Compound & System & Method & Remark & Result \\
\hline
reaction Al(CH3CH(CH2)CH3)3* → Al(CH3CH(CH2)CH3)2* + CH3CH(CH2)CH3* on Al/Ni-terminated NiAl(110) precovered with 1.2 iPr-amd per nm² & 1.64 nm² cell, iPr-amd: N,N'-diisopropylacetamidinate & optB88-vdW//rev-vdW-DF2 & the same calculation in rev-vdW-DF2 missed its lab check on clean surfaces' barriers; it may split as it lands; getting through the layer probably has a higher barrier & energy barrier for the surface reaction from the adsorbed initial state 0.24 eV \\
reaction MoH2(EtCp)2* → MoH2(cyclo[C(CH2CH2)CHCHCHCH])(EtCp)* + H* on Mo(110) precovered with 9.1 NH per nm² & 1.75 nm² cell & RPBE//rev-vdW-DF2 & the layer rearranges into a higher form than its reference, and a lower one may exist; an adsorbate's ring lies on the surface, and has nearly left its metal; the layer has a lower arrangement that the search missed; the program warned about an electronic state; the reactant is unbound in this method, so this means little & energy barrier for the surface reaction from the adsorbed initial state 1.56 eV \\
the reaction IrH(PF3)4* → Ir(PF3)4* + H* on Ir(111) precovered with 5.6 CO per nm² & 1.61 nm² cell & RPBE//rev-vdW-DF2 & an adsorbed state may be short-lived; the barrier may be too high, as the path starts above the reactants' lowest state; the reactant is unbound in this method, so this means little & energy barrier for the surface reaction from the adsorbed initial state 2.88 eV \\
bond cleavage in NH$_{3}$* to yield NH$_{2}$* and H* on Ru(10-15) with an acetylacetonate adlayer of 1.8 ligands nm⁻² & 1.69 nm² cell, acac: acetylacetonate & RPBE//rev-vdW-DF2 & - & energy barrier for the surface reaction from the adsorbed initial state 1.26 eV; reverse reaction barrier with respect to separately adsorbed products 1.38 eV \\
the reaction Rh(EtCp)(cod)* → Rh(cyclo[C(CHCH3)CHCHCHCH])(cod)* + H* on Rh(211) precovered with 7.3 CO per nm² & 1.78 nm² cell, cod: 1,5-cyclooctadiene & rev-vdW-DF2 & this method missed its lab check on clean surfaces' barriers; the barrier may be too high, as the path starts above the reactants' lowest state & energy barrier for the surface reaction from the adsorbed initial state 1.21 eV; apparent activation energy relative to the gas-phase reactant -0.85 eV; ΔE$_{a}$,app (covered − clean), with gas-phase reference states 1.89 eV \\
surface reaction RuO$_{3}$(OH)_ads → RuO$_{3}$_ads + OH_ads at the Al/Ru-terminated (110) surface of RuAl & - & rev-vdW-DF2 & this method missed its lab check; further bonds break past the saddle & energy barrier for the surface reaction from the adsorbed initial state 0.13 eV \\
Ta(CH$_{3}$O)$_{5}$(NH)(ads) → Ta(CH$_{3}$O)$_{4}$(NH)(ads) + CH$_{3}$O(ads) on ε-TaN(10-11) (N termination) & - & optB88-vdW//rev-vdW-DF2 & the same calculation in rev-vdW-DF2 missed its lab check & energy barrier for the surface reaction from the adsorbed initial state 0.09 eV \\
the reaction C2H2* → 2 CH* on Co/Si-terminated CoSi2(110) & - & rev-vdW-DF2 & this method missed its lab check & energy barrier for the surface reaction from the adsorbed initial state 1.82 eV; apparent activation energy relative to the gas-phase reactant -0.84 eV \\